DFT (r2SCAN) gives Pt3Pd4Sn (space group No. 12) a mean atomic volume of 15.6 Å³/atom.